First-principles data

Zr4IrPt (P4/mcc), 193Ir Mössbauer spectrum by DFT (r2SCAN) => δ(Ir) relative to metallic Ir 2.36 mm/s
Nb$_{2}$RuIr (P4/mmm), 193Ir Mössbauer effect by DFT (r2SCAN) => δ(Ir) relative to metallic Ir 1.47 mm/s
Ca$_{2}$NiIr (R3m), 193Ir Mössbauer effect by r2SCAN+rVV10 => δ(Ir) relative to metallic Ir 2.24 mm/s
Hf$_{4}$IrAg (P4/mmm), 193Ir Mössbauer effect by DFT (r2SCAN) => δ(Ir) relative to metallic Ir 1.34 mm/s
Ni$_{7}$Ir$_{2}$Cu$_{2}$ (P$\bar{1}$), 193Ir Mössbauer effect by DFT (r2SCAN) => δ(Ir) relative to metallic Ir 0.78 mm/s
Ir$_{2}$AgSn$_{4}$ (R$\bar{3}$m), 193Ir Mössbauer effect by DFT (r2SCAN) => δ(Ir) relative to metallic Ir -0.02 mm/s
Y$_{2}$Ni$_{3}$IrGe$_{4}$ (P$\bar{4}$m2), 193Ir Mössbauer effect by DFT (r2SCAN) => δ(Ir) relative to metallic Ir -0.04 mm/s
Ir$_{2}$InGa$_{2}$ (I4/mmm), 193Ir Mössbauer effect by DFT (r2SCAN) => δ(Ir) relative to metallic Ir -0.14 mm/s
Sc$_{4}$IrGa$_{12}$ (Im$\bar{3}$m), 193Ir Mössbauer effect by DFT (r2SCAN) => δ(Ir) relative to metallic Ir -0.25 mm/s, ΔE$_{Q}$(Ir) 0.00 mm/s
IrPd$_{3}$Ge$_{2}$ (Ibam), 193Ir Mössbauer effect by DFT (r2SCAN) => δ(Ir) relative to metallic Ir -0.61 mm/s
NaBa3Ir2O9 (P63/mmc), 193Ir Mössbauer spectrum by DFT (r2SCAN) => δ(Ir) relative to metallic Ir 0.63 mm/s
Rh$_{4}$IrZn$_{5}$ (P4/mmm), 193Ir Mössbauer effect by DFT (r2SCAN) => δ(Ir) relative to metallic Ir -1.10 mm/s
Fe$_{5}$IrAl$_{6}$ (Cmmm), 193Ir Mössbauer effect by DFT (r2SCAN) => δ(Ir) relative to metallic Ir 0.30 mm/s
Cr2RhIr (Cmmm), 193Ir Mössbauer spectrum by DFT (r2SCAN) => δ(Ir) relative to metallic Ir 1.25 mm/s
Ti6IrGe2 (P-62m), 193Ir Mössbauer spectrum by DFT (r2SCAN) => δ(Ir) relative to metallic Ir 2.96 mm/s
IrSbTe (Pca2$_{1}$), 193Ir Mössbauer effect by DFT (r2SCAN) => δ(Ir) relative to metallic Ir -0.65 mm/s